Ag6AuF12 (space group No. 2) by r2SCAN -> rigidity modulus 9.2 GPa, modulus of elasticity 25.8 GPa, transverse contraction ratio 0.41, density 6.15 g/cc, bulk modulus −V(∂P/∂V) 43.8 GPa, elastic anisotropy index Aᵁ 2.7
Cr3In2O8 (space group No. 12) by r2SCAN+U -> rigidity modulus 66.3 GPa, modulus of elasticity 178 GPa, transverse contraction ratio 0.34, density 5.88 g/cc, bulk modulus −V(∂P/∂V) 185 GPa, elastic anisotropy index Aᵁ 0.73
CsHoS4Si (space group No. 19) by r2SCAN+rVV10 -> rigidity modulus 15.4 GPa, modulus of elasticity 39.4 GPa, transverse contraction ratio 0.28, density 4.12 g/cc, bulk modulus −V(∂P/∂V) 28.7 GPa, elastic anisotropy index Aᵁ 1.4; vs observed: CsHoS4Si (orthorhombic): density 4.053 g/cm³ (X-ray density)
AgGe2LaPd (space group No. 119) by r2SCAN -> rigidity modulus 45.4 GPa, modulus of elasticity 119 GPa, transverse contraction ratio 0.31, density 8.23 g/cc, bulk modulus −V(∂P/∂V) 102 GPa, elastic anisotropy index Aᵁ 0.31